Simulation summary

1. trigonal Te (space group P3121), (0001) surface, 9.9 Å film: SCAN (remark: doubtful: it includes the strain energy of another functional's geometry) surface energy 0.38 J/m²
2. ordered Cd0.75Zn0.25S (space group No. 8): DFT (PBE) calculated VBM–CBM gap 1.25 eV